Calculated properties

- ordered CuGaSe0.5Te1.5 in Amm2, No. 38: PBEsol (remark: doubtful: it relaxed to a cell whose proportions differ from the given one's by over 8%) density of states within about 0.4 eV of the Fermi level 0.202 states/eV per atom, energy relative to the C2 order 57.66 meV/atom